We ran PBEsol ΔSCF on r2SCAN geometries on the In_Hf–S_O pair in monoclinic HfO2 (charge -1, on the O site with 3 Hf at 2.04 to 2.14 Å, atom: S with 1 In at 2.32 Å, 4 Hf at 2.41 to 3.10 Å and 6 O at 2.71 to 2.93 Å, part of the defect) (remark: such values missed their lab check, which had only other elements) and found that its core-level S 2p binding-energy shift (relative to S on O's site at charge 0) is -0.01 eV.